Simulation summary

[PBE] NiAs-type MgS [P6_3/mmc, #194] (remark: doubtful: it includes the strain energy of another functional's geometry): ΔE (vs. P63mc phase) = 13.70 meV per atom
[PET-MAD-S 1.6 (machine-learned potential)] WC-type MoN [P-6m2, #187]: ΔE (vs. P63mc phase) = 100.1 meV per atom
[PBE] 15R-ZnS: ΔE (vs. P63mc phase) = -0.31 meV per atom
[PBE+D3(BJ)] hexagonal SiC [P6_3/mmc, #194] (remark: doubtful: it includes the strain energy of another functional's geometry): ΔE (vs. P63mc phase) = 745.3 meV per atom
[revPBE] hexagonal CdS, started as wurtzite (remark: doubtful: it includes the strain energy of another functional's geometry): ΔE (vs. P63mc phase) = -0.88 meV per atom
[PET-MAD-S 1.6+D3(BJ) (machine-learned potential)] 2H-SnS2 [P-3m1, #164]: ΔE (vs. P63mc phase) = 1.50 meV per atom
[MACE-MPA-0 (machine-learned potential)] 3R-CaGe2 [R-3m, #166]: ΔE (vs. P63mc phase) = -15.52 meV per atom
[PBEsol] zinc-blende HfC [F-43m] (remark: doubtful: it includes the strain energy of another functional's geometry): ΔE (vs. P63mc phase) = 99.79 meV per atom
[WC] NdAuPb [P-3m1] (remark: doubtful: it includes the strain energy of another functional's geometry): ΔE (vs. P63mc phase) = 89.68 meV per atom
[GFN1-xTB (tight binding)] wurtzite GaN, started as wurtzite: ΔE (vs. P63mc phase) = -209.0 meV per atom